## Au5Ga2In2 (C2/m, No. 12)
r²SCAN results
remark: elastically unstable
stiffness matrix element C46: -5.2 GPa

## AsPSiZn (Cc, No. 9)
r²SCAN results
stiffness matrix element C11: 164 GPa
stiffness matrix element C12: 28.9 GPa
stiffness matrix element C13: 61.9 GPa
stiffness matrix element C22: 163 GPa
stiffness matrix element C23: 61.9 GPa
stiffness matrix element C33: 133 GPa

## GaSc2 (P63/mmc, No. 194)
r²SCAN results
stiffness matrix element C11: 139 GPa
stiffness matrix element C12: 74.2 GPa
stiffness matrix element C13: 32.9 GPa
stiffness matrix element C33: 145 GPa
stiffness matrix element C44: 58.1 GPa

## Cs2Pd3US6 (Fmmm)
r2SCAN+rVV10 results
stiffness matrix element C44: 20.0 GPa
stiffness matrix element C55: 9.4 GPa
stiffness matrix element C66: 16.3 GPa

## CoGaY4 (C2/c, No. 15)
r²SCAN results
stiffness matrix element C44: 28.1 GPa
stiffness matrix element C55: 18.0 GPa
stiffness matrix element C66: 5.5 GPa
stiffness matrix element C15: 13.6 GPa
stiffness matrix element C25: 2.7 GPa
stiffness matrix element C35: -4.7 GPa

## In3Mg13 (Amm2, No. 38)
r²SCAN results
stiffness matrix element C44: 12.7 GPa
stiffness matrix element C55: 19.3 GPa
stiffness matrix element C66: 16.3 GPa

## B2LaOs2 (Fddd, No. 70)
r²SCAN results
stiffness matrix element C11: 274 GPa
stiffness matrix element C12: 150 GPa
stiffness matrix element C13: 183 GPa
stiffness matrix element C22: 347 GPa
stiffness matrix element C23: 115 GPa
stiffness matrix element C33: 270 GPa

## O4VW (Cmmm, No. 65)
r2SCAN+U results
stiffness matrix element C11: 515 GPa
stiffness matrix element C12: 37.2 GPa
stiffness matrix element C13: 154 GPa
stiffness matrix element C22: 441 GPa
stiffness matrix element C23: 192 GPa
stiffness matrix element C33: 465 GPa

## Au5Mg6Ni (Cmmm, No. 65)
r²SCAN results
stiffness matrix element C11: 158 GPa
stiffness matrix element C12: 37.5 GPa
stiffness matrix element C13: 85.7 GPa
stiffness matrix element C22: 151 GPa
stiffness matrix element C23: 84.8 GPa
stiffness matrix element C33: 108 GPa

## C16H12N2O (P1, No. 1)
r2SCAN+rVV10 results
stiffness matrix element C45: 1.7 GPa
stiffness matrix element C46: -1.1 GPa
stiffness matrix element C56: 0.3 GPa

## AlLi2Pt (F-43m, No. 216)
r²SCAN results
stiffness matrix element C11: 118 GPa
stiffness matrix element C12: 78.3 GPa
stiffness matrix element C44: 64.9 GPa

## Ag2CuMg (I4/mmm, No. 139)
r²SCAN results
stiffness matrix element C11: 116 GPa
stiffness matrix element C12: 86.5 GPa
stiffness matrix element C13: 86.2 GPa
stiffness matrix element C33: 104 GPa
stiffness matrix element C44: 54.9 GPa
stiffness matrix element C66: 52.0 GPa